Calculated properties

Q: What does HSE06 give for the VMgN2 (10-10) surface (R-3m, #166) (5.8 Å film)?
A: The work function is 4.02 eV.